| crystal | symmetry | method | remark | ΔE$_f$ [eV atom⁻¹] | experimental value |
|---|---|---|---|---|---|
| orthorhombic YSc$_2$InN$_4$ | Pmmm | r2SCAN | - | -1.5 | - |
| rhombohedral Na$_2$InBiCl$_6$ | R3 | r2SCAN | - | -1.5 | - |
| Cd6ZnS2Se5 | R3m | r2SCAN | - | -0.8 | - |
| rhombohedral Ta$_2$VFe$_3$ | R$\bar{3}$m | SevenNet-0 (machine-learned potential) | - | -0.3 | - |
| orthorhombic TaAsTe | Immm | PET-MAD-S 1.6 (machine-learned potential) | - | -0.5 | - |
| trigonal ordered Cs$_{1.5}$Na$_{1.5}$As | P3m1 | PBEsol+D3(BJ) | doubtful: it includes the strain energy of another functional's geometry | -0.4 | - |
| Pb5SnS5Se | P3m1 | LDA | doubtful: it includes the strain energy of another functional's geometry | -0.6 | - |
| tetragonal AgYTe$_2$ | I$\bar{4}$2d | PET-OMat-S (machine-learned potential) | - | -0.8 | - |
| cubic ErZrCo$_2$ | Fm$\bar{3}$m | PBEsol | - | -0.2 | - |
| hexagonal SrCaPt$_6$In$_4$ | P6/mmm | PBEsol | - | -0.6 | - |
| hexagonal ordered Zr$_{0.5}$Hf$_{0.5}$Ga$_2$ | P6/mmm | PET-OMat-S (machine-learned potential) | - | -0.4 | - |
| monoclinic BiSbSeTe$_2$ | C2 | PBEsol | - | -0.1 | - |
| Ni2Co3RuSi4 | C2/m | WC | doubtful: it includes the strain energy of another functional's geometry | -0.5 | - |
| hexagonal Fe$_4$SnC$_2$Se | P$\bar{6}$m2 | r2SCAN | - | 0.3 | - |
| orthorhombic MnWCr$_4$ | Pmma | TM | doubtful: it includes the strain energy of another functional's geometry | 0.1 | - |
| triclinic Ag$_2$HgBr$_2$I$_2$ | P1 | r²SCAN-L | - | -0.5 | - |
| Ru5Ni2Ge4 | P3m1 | r2SCAN | - | -0.1 | - |
| trigonal HfZr$_4$Se$_5$Te$_5$ | P3m1 | PET-OMAD-S (machine-learned potential) | doubtful: it includes the strain energy of another functional's geometry | -1.1 | - |
| cubic BaYPd$_4$ | F$\bar{4}$3m | LDA | doubtful: it includes the strain energy of another functional's geometry | -0.6 | - |
| BeCdSnSiP4 | I-4 | HSE06 | - | -0.2 | - |
| monoclinic BaRuN$_3$ | C2/m | PET-OMAD-S (machine-learned potential) | - | -0.3 | - |
| orthorhombic SnPbSSe | Pmmn | HSE06 | doubtful: it includes the strain energy of another functional's geometry | -0.5 | - |
| hexagonal Ti$_5$Ge$_3$Se | P6$_3$/mcm | LDA | doubtful: it includes the strain energy of another functional's geometry | -0.8 | - |
| tetragonal ZrNiAgSi$_2$ | I$\bar{4}$m2 | r2SCAN | - | -0.4 | - |
| trigonal BaCaAu$_2$As$_2$ | P$\bar{3}$m1 | LDA | doubtful: it includes the strain energy of another functional's geometry | -0.9 | - |
| Cu3Sn | I4/mmm | mBEEF | - | 0.0 | Cu3Sn (ε): formation enthalpy = -33 kJ/mol (298 K) |
| La4SnPbGe4 | P4/m | HSE06 | doubtful: it includes the strain energy of another functional's geometry | -0.9 | - |
| monoclinic Rb$_4$RuO$_4$ | C2/m | r2SCAN | - | -1.4 | - |
| orthorhombic SrCaTi$_4$O$_8$ | Amm2 | HSE06 | - | -3.0 | - |
| orthorhombic Sc$_7$Pd$_2$Te$_2$ | Imm2 | optPBE-vdW | doubtful: it includes the strain energy of another functional's geometry | -0.8 | - |
| monoclinic BaCF | C2/m | N12 | - | -1.9 | - |
| In4Al2Sb3As3 | P-4m2 | GAM | - | 0.1 | - |